Q: What does hybrid DFT (HSE06) give for the (100) surface of CdC4N2H4Cl2 (C2/m) (11.5 Å film)?
A: The theoretical energy band gap is 3.86 eV.

Q: What does DFT-PBEsol give for a (11-20)-oriented surface of Fe2Co2PtNi (No. 164) (8.1 Å thick film)?
A: The theoretical energy band gap is 0.00 eV.